r2SCAN+rVV10 predicts that pyrrole adsorbed on bare Ge(100), with buckled dimers (p(2×2)) (coverage 0.78 per nm², intact) has a shortest interfacial C-Ge bond, adsorbate C to substrate Ge of 2.33 Å, a largest change in carbon-carbon bond length on adsorption of 0.032 Å, a largest change in C-N bond length on adsorption of -0.027 Å and a largest change in N-H bond length on adsorption of 0.013 Å.